- GaAs (F-43m) with Zr on 3.12% of the Ga sites (6.9×10²⁰ cm⁻³), periodic array of neutral dopants, at the undoped r2SCAN lattice, no spin-orbit coupling: LAK on r2SCAN geometries (remark: not checked against measurements) Zr character at the bottom of the conduction band 0.0 %, CB edge exchange splitting (minority spin minus majority spin) 0.004 eV